Computed values

Within PBE+D3(BJ), ZnSe (P4/nmm) is found to have an energy of formation of -0.5 eV per atom. Measurements on ZnSe (F-43m) find a formation enthalpy of -163.18 kJ/mol.
Within revTPSS, marcasite-type FeSe2 (Pnnm) (remark: doubtful: it includes the strain energy of another functional's geometry) is found to have an energy of formation of -0.4 eV per atom. Measurements on FeSe2 (Pnnm) find a formation enthalpy of -108.7 kJ/mol (298 K).